monoclinic hafnia, O vacancy paired with Nb on the Hf site (V_O–Nb_Hf), charge 0, spin 1/2, on the O site with 4 Hf at a mean 2.20 Å, about C1 symmetry, nucleus: Hf with 6 O at 2.03 to 2.24 Å, 3.41 Å from the atom with the most spin
functional: r2SCAN on HSE06 geometries
remark: hardly checked against measurements for such a metal; the isotropic part lacks core polarization
isotropic hyperfine coupling constant of ¹⁷⁷Hf: -9.60 MHz
¹⁷⁷Hf dipolar HFC A_dip (A∥ = A_iso + 2A_dip): 0.92 MHz